DFT results

## Y$_{4}$As$_{3}$P (#65)
DFT-r2SCAN results
EFG V$_{zz}$ (P): -0.11 ×10²¹ V/m²
quadrupole asymmetry parameter for phosphorus: 0.71

## double perovskite Sr$_{2}$LuRuO$_{6}$
DFT-r2SCAN results
EFG V$_{zz}$ (Sr): -4.11 ×10²¹ V/m²
quadrupole asymmetry parameter for strontium: 0.58
magnitude of e²qQ/h at the Sr site: 30.3 MHz
highest ν$_{NQR}$(Sr): 4.91 MHz
EFG V$_{zz}$ (Lu): 1.69 ×10²¹ V/m²
quadrupole asymmetry parameter for lutetium: 0.66

## Cs3Pb2I7 (I4/mmm)
r²SCAN+rVV10 results
EFG V$_{zz}$ (Pb): -5.41 ×10²¹ V/m²
quadrupole asymmetry parameter for lead: 0.00

## MoP2 (C2/m)
DFT-r2SCAN results
EFG V$_{zz}$ (Mo): 7.15 ×10²¹ V/m²
quadrupole asymmetry parameter for molybdenum: 0.42
magnitude of e²qQ/h at the Mo site: 3.80 MHz
highest ν$_{NQR}$(Mo): 1.10 MHz

## Hg$_{2}$Se$_{2}$Br (#2)
r²SCAN+rVV10 results
EFG V$_{zz}$ (Br): 10.2 ×10²¹ V/m²
quadrupole asymmetry parameter for bromine: 0.75
magnitude of e²qQ/h at the Br site: 76.3 MHz
highest ν$_{NQR}$(Br): 41.6 MHz

## TlInCr2O8 (C2/m)
DFT-r2SCAN results
EFG V$_{zz}$ (Tl): -11.8 ×10²¹ V/m²
quadrupole asymmetry parameter for thallium: 0.21
EFG V$_{zz}$ (In): -1.12 ×10²¹ V/m²
quadrupole asymmetry parameter for indium: 0.90
magnitude of e²qQ/h at the In site: 20.8 MHz
highest ν$_{NQR}$(In): 3.23 MHz

## Ti$_{2}$Co$_{5}$GaB$_{2}$ (#127)
DFT-r2SCAN results
EFG V$_{zz}$ (Ti): 2.33 ×10²¹ V/m²
quadrupole asymmetry parameter for titanium: 0.30
magnitude of e²qQ/h at the Ti site: 13.9 MHz
highest ν$_{NQR}$(Ti): 2.95 MHz
EFG V$_{zz}$ (Ga): 3.07 ×10²¹ V/m²
quadrupole asymmetry parameter for gallium: 0.00

## MgGaSn (#107)
DFT-r2SCAN results
EFG V$_{zz}$ (Mg): 0.30 ×10²¹ V/m²
quadrupole asymmetry parameter for magnesium: 0.00
magnitude of e²qQ/h at the Mg site: 1.42 MHz
highest ν$_{NQR}$(Mg): 0.426 MHz
EFG V$_{zz}$ (Ga): -1.95 ×10²¹ V/m²
quadrupole asymmetry parameter for gallium: 0.00